Computed values

GGA-PBEsol run on Ni2PdPt [C2/m] finished: volume = 12.8 Å³ per atom
PET-OMat-S (machine-learned potential) run on Cd3Pd [Pm-3m] finished: volume = 19.3 Å³ per atom